First-principles data

r²SCAN+rVV10 gives orthorhombic TiWB2 in Amm2 a density of electronic states g(E) within roughly 0.2 eV on either side of the Fermi level of 0.197 states/eV per atom, a mean Fermi velocity ⟨v_F⟩ of 4.834 10⁵ m/s, a direction-averaged ω_p of 3.776 eV and a direction-averaged ρλ of 19.81 10⁻¹⁶ Ω m².
DFT (PBEsol) predicts that orthorhombic Ra3BaO4 in Cmmm has a lowest zone-center optical phonon frequency (negative if imaginary) of -46.51 cm-1, an average ε_∞ of 4.357 and a long-wavelength refractive index n_∞ averaged over polarisation directions of 2.087.